DFT results

Calculations on an ordered monolayer of the alcohol C4H10O (R-OH → RO* + ½ H2, R = butyl) on bare W(110) with r2SCAN+rVV10 on rev-vdW-DF2 geometries (remark: this kind of calculation missed its lab check) yield a packing density with the lowest energy per molecule (out of 3.54, 4.04 and 4.72) of 3.54 molecules/nm².

Calculations on an ordered monolayer of the amine C6H7N (R-NH2 → RNH2*, R = phenyl) on (0001) face of bare ruthenium with rev-vdW-DF2 (remark: this kind of calculation missed its lab check; at one density or more, not every molecule is bonded to the surface) yield a packing density with the lowest energy per molecule (out of 3.17, 3.97 and 4.54) of 3.17 molecules/nm².